Computed values

Within r2SCAN+rVV10, FrCeCdTe3 in Cmcm, #63 is found to have a nearest neighbours (Cd–Te) of 2.81 Å, a nearest neighbours (Ce–Te) of 3.21 Å and a nearest neighbours (Fr–Te) of 3.88 Å.

Within r2SCAN+rVV10, C20H15AuN2Sn in C2/c, #15 is found to have a nearest neighbours (H–C) of 1.08 Å, a nearest neighbours (N–C) of 1.16 Å, a nearest neighbours (C–C) of 1.39 Å, a nearest neighbours (Au–C) of 1.97 Å and a nearest neighbours (Sn–C) of 2.13 Å.

Ti2Pd2GaAl in P-6m2, #187 was studied in r2SCAN, where its nearest neighbours (Pd–Al) equals 2.54 Å, its nearest neighbours (Pd–Ga) equals 2.54 Å and its nearest neighbours (Ti–Ti) equals 2.66 Å.

CuAgZn2 in P4/mmm, #123 was studied in r2SCAN, where its nearest neighbours (Ag–Zn) equals 2.67 Å and its nearest neighbours (Cu–Zn) equals 2.67 Å.

CaSF in Cmce was studied in r2SCAN, where its nearest neighbours (S–S) equals 2.10 Å and its nearest neighbours (Ca–F) equals 2.34 Å.

Pu7AsCl12 in R-3, #148 was studied in r2SCAN+U, where its nearest neighbours (Pu–Cl) equals 2.85 Å and its nearest neighbours (Pu–As) equals 2.94 Å.

Within r2SCAN, Rh3Al16 in Ccce is found to have a nearest neighbours (Rh–Al) of 2.42 Å.

ZrI2Br in Cmcm, #63 was studied in r2SCAN+rVV10, where its nearest neighbours (Zr–Br) equals 2.70 Å and its nearest neighbours (Zr–I) equals 2.91 Å.

Within r2SCAN, Sc2VB6 in P6/mmm, #191 is found to have a nearest neighbours (B–B) of 1.74 Å, a nearest neighbours (V–B) of 2.43 Å and a nearest neighbours (Sc–B) of 2.46 Å.

C13H8Br3CuN2O in Pc, #7 was studied in r2SCAN+rVV10, where its nearest neighbours (N–H) equals 1.01 Å, its nearest neighbours (H–C) equals 1.08 Å, its nearest neighbours (N–C) equals 1.32 Å, its nearest neighbours (C–C) equals 1.37 Å, its nearest neighbours (C–O) equals 1.37 Å and its nearest neighbours (C–Br) equals 1.89 Å.

Within r2SCAN, Hf2PtAu6 in C2/m, #12 is found to have a nearest neighbours (Hf–Pt) of 2.78 Å, a nearest neighbours (Au–Au) of 2.79 Å and a nearest neighbours (Hf–Au) of 2.85 Å.

CsAcNb2O7 in P4/mmm was studied in r2SCAN, where its nearest neighbours (Nb–O) equals 1.77 Å, its nearest neighbours (Ac–O) equals 2.75 Å and its nearest neighbours (Cs–O) equals 3.21 Å.